Simulation summary

With DFT-r2SCAN, we obtain for Ti_Si at the CoSi$_{2}$(111)/Ru(0001) coincidence interface (Si-terminated CoSi$_{2}$) (interfacial solute density of one atom per 0.86 nm², 7:13 surface cells in coincidence at 5.2°, ruthenium layer strained by 2% and 2%) (remark: this method missed its lab check; an idealized interface, with no sites tried inside the Ru; the conductor would break within itself first) a Rice-Wang change in the work of separation per solute atom (negative if embrittling) (solute on the Ru fracture surface) of 1.92 eV and a change in the work of separation per area (solute on the Ru fracture surface) of 0.36 J/m². Calculations on Ag substituting for Rh at the Σ3 (112)[1$\bar{1}$0] symmetric tilt grain boundary in RhAl with the CsCl structure (area per solute atom of 0.87 nm²) with DFT-PBEsol (remark: not checked against measurements) yield a Rice-Wang change in the work of separation per solute atom (negative if embrittling) (solute at its most stable site on either fracture surface) of -1.11 eV. Calculations on chlorine substituted for silicon at the coincidence interface joining the silicon-terminated (111) faces of NiSi$_{2}$ and 3C-SiC (areal solute density 1/1.13 nm⁻², commensurate 9:13 surface cells, θ = 13.9°, ε(SiC) = 2.9%, 2.9%) with DFT-PBEsol (remark: the same calculation in r2SCAN missed its lab check; an idealized interface, with no sites tried inside the SiC; the conductor would break within itself first) yield a Rice-Wang change in the work of separation per solute atom (negative if embrittling) (solute on the NiSi2 fracture surface) of -1.20 eV. With DFT-PBEsol, we obtain for Co substituting for Ni at the Σ7 (321)[-111] symmetric tilt grain boundary in CsCl-type NiAl (one solute atom per 0.92 nm²) (remark: not checked against measurements) a Rice-Wang change in the work of separation per solute atom (negative if embrittling) (solute at its most stable site on either fracture surface) of 0.09 eV. Calculations on Y at the Σ13 (510)[001] STGB in bcc Mo (area per solute atom of 0.76 nm²) with DFT-PBEsol (remark: only its sign in r2SCAN was checked against measurements) yield a Rice-Wang change in the work of separation per solute atom (negative if embrittling) (solute at its most stable site on either fracture surface) of -1.43 eV. With DFT-PBEsol, we obtain for Br at the coincidence interface of Cu(111) with β-Si3N4(0001) (one solute atom per 0.50 nm², matched at 9:1 surface cells, rotated by 0°, Si3N4 strained by -0.3% and -0.3%) (remark: the same calculation in r2SCAN missed its lab check; an idealized interface, with no sites tried inside the Si3N4; the conductor would break within itself first; the fracture surfaces are metastable; includes a transfer of charge that parted faces wouldn't have) a Rice-Wang change in the work of separation per solute atom (negative if embrittling) (solute on the Si3N4 fracture surface) of -1.85 eV. With DFT-PBEsol, we obtain for Cl substituting for Co at the coincidence interface of B20 CoSi(001) with TiN(001) (areal solute density 1/0.77 nm⁻², commensurate 4:9 surface cells, θ = 0°, ε(TiN) = -2.4%, -2.4%) (remark: the same calculation in r2SCAN missed its lab check; an idealized interface, with no sites tried inside the TiN; the interface was relaxed in a higher electronic state) a Rice-Wang change in the work of separation per solute atom (negative if embrittling) (solute on the CoSi fracture surface) of -3.19 eV. With DFT-PBEsol, we obtain for Co-doped Σ3 (111)[1$\bar{1}$0] symmetric tilt grain boundary of fcc Ir (area per solute atom of 0.77 nm²) (remark: only its sign in r2SCAN was checked against measurements) a Rice-Wang change in the work of separation per solute atom (negative if embrittling) (solute left where the cleavage finds it) of 0.23 eV. With RPBE, we obtain for Al-site W at the Σ11 (113) symmetric grain boundary ([1$\bar{1}$0] tilt axis) of L12-type Al$_{3}$Sc (area per solute atom of 1.11 nm²) (remark: not checked against measurements) a Rice-Wang change in the work of separation per solute atom (negative if embrittling) (solute at its most stable site on either fracture surface) of 0.25 eV. With DFT-r2SCAN, we obtain for Ni in place of Si at the coincidence-lattice heterointerface of C54 TiSi$_{2}$(001) and Si-terminated 3C-SiC(111) (one solute atom in 0.59 nm², cells matched 3:7 at the surfaces, in-plane twist 10.7°, SiC strains 1.6% and 1%, abc setting ordered shortest to longest) (remark: this method missed its lab check; an idealized interface, with no sites tried inside the SiC) a Rice-Wang change in the work of separation per solute atom (negative if embrittling) (solute on the TiSi2 fracture surface) of 0.03 eV and a change in the work of separation per area (solute on the TiSi2 fracture surface) of 0.01 J/m². Calculations on Ge at the coincidence interface of Ru(0001) with β-Si3N4(0001) (one solute atom per 1.58 nm², matched at 25:3 surface cells, rotated by 30°, Si3N4 strained by 2.6% and 2.6%) with DFT-PBEsol (remark: the same calculation in r2SCAN missed its lab check; an idealized interface, with no sites tried inside the Si3N4; the fracture surfaces are metastable; includes a transfer of charge that parted faces wouldn't have) yield a Rice-Wang change in the work of separation per solute atom (negative if embrittling) (solute on the Si3N4 fracture surface) of 1.13 eV. Calculations on Y located at the Σ5 (001) twist grain boundary of fcc Cu (area per solute atom of 0.64 nm²) with DFT-r2SCAN (remark: only its sign was checked against measurements) yield a Rice-Wang change in the work of separation per solute atom (negative if embrittling) (solute at its most stable site on either fracture surface) of -0.75 eV and a change in the work of separation per area (solute at its most stable site on either fracture surface) of -0.19 J/m². With DFT-PBEsol, we obtain for phosphorus segregated at the Ir(111)∥TiN(001) coincidence interface (areal solute density 1/1.02 nm⁻², commensurate 16:11 surface cells, θ = 4.3°, ε(TiN) = 3.6%, 0.3%) (remark: the same calculation in r2SCAN missed its lab check; an idealized interface, with no sites tried inside the TiN) a Rice-Wang change in the work of separation per solute atom (negative if embrittling) (solute on the Ir fracture surface) of -1.95 eV. With rev-vdW-DF2, we obtain for interfacial C in a coherent heterostructure of Cu(111) and two h-BN layers (areal solute density 1/0.66 nm⁻², commensurate 1:1 surface cells, θ = 0°, ε(BN) = 0.7%, 0.7%) (remark: the same calculation in r2SCAN missed its lab check; an idealized interface, with no sites tried inside the BN; includes a transfer of charge that parted faces wouldn't have) a Rice-Wang change in the work of separation per solute atom (negative if embrittling) (solute on the BN fracture surface) of 4.22 eV. Calculations on Ta substituting on the Al site at the (211) twin interface in the θ phase CuAl$_{2}$ (area per solute atom of 0.74 nm²) with RPBE (remark: not checked against measurements) yield a Rice-Wang change in the work of separation per solute atom (negative if embrittling) (solute at its most stable site on either fracture surface) of 0.56 eV. Calculations on Pt-doped Σ3 (112)[1$\bar{1}$0] symmetric tilt grain boundary of fcc Rh (area per solute atom of 0.71 nm²) with DFT-r2SCAN (remark: only its sign was checked against measurements) yield a Rice-Wang change in the work of separation per solute atom (negative if embrittling) (solute left where the cleavage finds it) of -0.17 eV and a change in the work of separation per area (solute left where the cleavage finds it) of -0.04 J/m². With DFT-PBEsol, we obtain for Ru_Sc at the Al$_{3}$Sc(111)//Ti(0001) CSL interface (interfacial solute density of one atom per 0.87 nm², 1:4 surface cells in coincidence at 0°, titanium layer strained by -1.6% and -1.6%) (remark: the same calculation in r2SCAN missed its lab check; an idealized interface, with no sites tried inside the Ti; the conductor would break within itself first) a Rice-Wang change in the work of separation per solute atom (negative if embrittling) (solute on the Al3Sc fracture surface) of 0.25 eV. Calculations on Sn at the (11$\bar{2}$4)[1$\bar{1}$00] symmetric tilt grain boundary of hcp Ru (area per solute atom of 0.65 nm²) with DFT-PBEsol (remark: only its sign in r2SCAN was checked against measurements) yield a Rice-Wang change in the work of separation per solute atom (negative if embrittling) (solute at its most stable site on either fracture surface) of -2.20 eV. With DFT-PBEsol, we obtain for Ru_Al substitutional defect at the coincidence-site interface of Al$_{3}$Sc(111) and N-terminated WC-structured TaN(0001) (areal solute density 1/0.87 nm⁻², commensurate 1:4 surface cells, θ = 0°, ε(TaN) = -1.6%, -1.6%) (remark: the same calculation in r2SCAN missed its lab check; an idealized interface, with no sites tried inside the TaN; the conductor would break within itself first; the fracture surfaces are metastable) a Rice-Wang change in the work of separation per solute atom (negative if embrittling) (solute on the Al3Sc fracture surface) of 0.64 eV. Calculations on S at the coincidence interface of Ir(111) with N-terminated WC-type TaN(0001) (one solute atom per 1.02 nm², matched at 16:13 surface cells, rotated by 13.9°, TaN strained by 2.7% and 2.7%) with RPBE (remark: the same calculation in r2SCAN missed its lab check; an idealized interface, with no sites tried inside the TaN; the fracture surfaces are metastable) yield a Rice-Wang change in the work of separation per solute atom (negative if embrittling) (solute on the Ir fracture surface) of -2.36 eV. With DFT-PBEsol, we obtain for Ru substituting for Ti at the coincidence interface of C54 TiSi2(001) with Ru(0001) (1 solute atom per 0.79 nm², 1:3 surface cell match, 29.9° rotation, Ru strained by 2% and 1.4%, a < b < c setting) (remark: the same calculation in r2SCAN missed its lab check; an idealized interface, with no sites tried inside the Ru; the conductor would break within itself first) a Rice-Wang change in the work of separation per solute atom (negative if embrittling) (solute on the Ru fracture surface) of 2.95 eV. Calculations on substitutional S on a Mo site at the tetragonal MoSi$_{2}$(110)/β-Si$_{3}$N$_{4}$(0001) coincidence interface (areal solute density 1/0.53 nm⁻², commensurate 3:1 surface cells, θ = 29.9°, ε(Si$_{3}$N$_{4}$) = 3.1%, 2.8%) with DFT-PBEsol (remark: the same calculation in r2SCAN missed its lab check; an idealized interface, with no sites tried inside the Si3N4; the fracture surfaces are metastable; includes a transfer of charge that parted faces wouldn't have) yield a Rice-Wang change in the work of separation per solute atom (negative if embrittling) (solute on the Si3N4 fracture surface) of 0.22 eV. With RPBE, we obtain for argon segregated at the Mo(110)∥TiN(001) coincidence interface (areal solute density 1/0.84 nm⁻², commensurate 12:10 surface cells, θ = 26.2°, ε(TiN) = -1.9%, -4.1%) (remark: the same calculation in r2SCAN missed its lab check; an idealized interface, with no sites tried inside the TiN; the fracture surfaces are metastable) a Rice-Wang change in the work of separation per solute atom (negative if embrittling) (solute on the TiN fracture surface) of -5.13 eV. With DFT-PBEsol, we obtain for nickel segregated at the Cu(111)∥C-terminated 3C-SiC($\bar{1}$$\bar{1}$$\bar{1}$) coincidence interface (areal solute density 1/0.72 nm⁻², commensurate 13:9 surface cells, θ = 13.9°, ε(SiC) = -1.4%, -1.4%) (remark: the same calculation in r2SCAN missed its lab check; an idealized interface, with no sites tried inside the SiC; includes a transfer of charge that parted faces wouldn't have) a Rice-Wang change in the work of separation per solute atom (negative if embrittling) (solute on the SiC fracture surface) of -0.01 eV. Calculations on Cu substituting for Si at the tetragonal WSi$_{2}$(110)/Ta-terminated WC-type TaN(0001) coincidence interface (areal solute density 1/0.71 nm⁻², commensurate 4:9 surface cells, θ = 0.2°, ε(TaN) = 3.1%, 2.3%) with RPBE (remark: the same calculation in r2SCAN missed its lab check; an idealized interface, with no sites tried inside the TaN; the conductor would break within itself first) yield a Rice-Wang change in the work of separation per solute atom (negative if embrittling) (solute on the WSi2 fracture surface) of 0.08 eV. Calculations on chromium at the coincidence-lattice interface of copper (111) with the tantalum-terminated (0001) face of WC-type TaN (areal solute density 1/0.66 nm⁻², commensurate 4:3 surface cells, θ = 30°, ε(TaN) = -0.6%, -0.6%) with DFT-PBEsol (remark: the same calculation in r2SCAN missed its lab check; an idealized interface, with no sites tried inside the TaN; the conductor would break within itself first) yield a Rice-Wang change in the work of separation per solute atom (negative if embrittling) (solute on the Cu fracture surface) of 0.36 eV. With RPBE+D4, we obtain for substitutional Ge at the Cu site of the coincident-site heterointerface between Al-terminated θ-phase CuAl$_{2}$(001) and a two-layer graphene stack (one solute atom in 1.08 nm², cells matched 3:20 at the surfaces, in-plane twist 15°, graphene strains 3.5% and -0.4%) (remark: the same calculation in r2SCAN missed its lab check; an idealized interface, with no sites tried inside the graphene; its dispersion energy is unsure; its electronic state is unsure) a Rice-Wang change in the work of separation per solute atom (negative if embrittling) (solute on the CuAl2 fracture surface) of 0.04 eV. With DFT-PBEsol, we obtain for Cu on the Ni sublattice at the Σ5 (310)[001] symmetric tilt GB of NiSi$_{2}$ with the fluorite structure (area per solute atom of 0.92 nm²) (remark: not checked against measurements; the fracture surfaces are metastable; the cut leaves faces that lie above the crystal's plain ones) a Rice-Wang change in the work of separation per solute atom (negative if embrittling) (solute left where the cleavage finds it) of 0.11 eV. With DFT-r2SCAN, we obtain for interstitial N at the coincidence interface of Al3Sc(111) with N-terminated wurtzite AlN(000-1) (areal solute density 1/1.16 nm⁻², commensurate 4:13 surface cells, θ = 13.9°, ε(AlN) = 3.2%, 3.2%) (remark: this method missed its lab check; an idealized interface, with no sites tried inside the AlN; the fracture surfaces are metastable; the conductor would break within itself first) a Rice-Wang change in the work of separation per solute atom (negative if embrittling) (solute on the Al3Sc fracture surface) of 0.36 eV and a change in the work of separation per area (solute on the Al3Sc fracture surface) of 0.05 J/m². With DFT-r2SCAN, we obtain for Re solute atom in the [001]-tilt Σ5 (210) symmetric grain boundary of bcc W (area per solute atom of 0.90 nm²) (remark: only its sign was checked against measurements) a Rice-Wang change in the work of separation per solute atom (negative if embrittling) (solute at its most stable site on either fracture surface) of 0.09 eV and a change in the work of separation per area (solute at its most stable site on either fracture surface) of 0.02 J/m². With DFT-r2SCAN, we obtain for Ni solute at the Rh(111)∥bcc-Ta(110) CSL interface (interfacial solute density of one atom per 0.75 nm², 6:5 surface cells in coincidence at 19.5°, tantalum layer strained by -0.4% and -2.4%) (remark: this method missed its lab check; an idealized interface, with no sites tried inside the Ta; the host has moments that may be an artifact; the conductor would break within itself first) a Rice-Wang change in the work of separation per solute atom (negative if embrittling) (solute on the Rh fracture surface) of -0.11 eV and a change in the work of separation per area (solute on the Rh fracture surface) of -0.02 J/m². With DFT-r2SCAN, we obtain for In at the coincidence interface of Mo(110) with bcc Ta(110) (one solute atom per 0.63 nm², matched at 9:8 surface cells, rotated by 19.5°, Ta strained by 1.1% and 1.1%) (remark: this method missed its lab check; an idealized interface, with no sites tried inside the Ta; an atom of the conductor has entered the other material) a Rice-Wang change in the work of separation per solute atom (negative if embrittling) (solute on the Ta fracture surface) of -1.42 eV and a change in the work of separation per area (solute on the Ta fracture surface) of -0.36 J/m².